Computed values

Formula & Symmetry & System & Method & Remark & Result \\
\hline
Sc$_{5}$Pb$_{4}$ & C2/m & - & GGA-PBEsol & - & formation energy -0.4 eV per atom \\
BeMn$_{2}$Se$_{2}$Te & P3m1 & - & r²SCAN & not the ground state & mean electron effective mass 2.24 electron masses \\
L12 PtCu$_{3}$ & - & biaxial ε$_{∥}$ = -2%, (110) plane & r²SCAN & - & density of states within about 0.2 eV of the Fermi level 0.408 states/eV per atom; energy relative to the unstrained cell 9.106 meV/atom; mean in-plane stress, positive in tension -6.035 GPa \\
Na$_{2}$ZrSeO$_{6}$ & R$\bar{3}$ & - & GGA-PBEsol & doubtful & shear modulus (Hill average) 80.00 GPa; elastic constant C44 68.48 GPa; Poisson's ratio (Hill average) 0.273; longitudinal speed of sound in a polycrystal 7.403 km/s; transverse speed of sound in a polycrystal 4.140 km/s; elastic Debye temperature 615.0 K \\
TiV$_{2}$NbO$_{8}$ & P2/m & at 7.5 GPa & MS-B86bl & - & density of states within about 0.4 eV of the Fermi level 0.327 states/eV per atom; spin polarisation near the Fermi level 93.63 %; largest spin moment on one atom 1.390 μB \\
LuGaB2O6 & R-3 & -3% biaxial strain in the (0001) plane & GGA-PBEsol & - & volume 10 Å³ per atom \\
Zr$_{4}$InBi & Cmmm & under biaxial strain of +3% in the (100) plane, other dimensions fixed & MACE-MPA-0 (machine-learned potential) & - & energy relative to the unstrained cell 25.17 meV/atom; mean in-plane stress, positive in tension 5.405 GPa \\
MnPtPd$_{2}$ & P4/mmm & - & LDA & - & calculated band gap 0.0 eV \\
Rh2CoAl3 & P4/mmm & - & PET-OMat-S (machine-learned potential) & - & volume 13 Å³ per atom \\
Ga$_{8}$Te$_{5}$Se$_{3}$ & Pm & Pm site ordering, fraction of unlike pairs = 47% & PBEsol+D3(BJ) & doubtful: the result may owe much to the strain of another method's geometry & calculated smallest direct gap 0.508 eV \\
NbMo$_{2}$SiN$_{2}$ & P4mm & - & PET-OMat-S (machine-learned potential) & - & lowest optical phonon at the zone centre (negative if imaginary) 44.96 cm⁻¹ \\
SrLaAgZn & Pm & - & GGA-PBEsol & - & density of states within about 0.4 eV of the Fermi level 0.947 states/eV per atom \\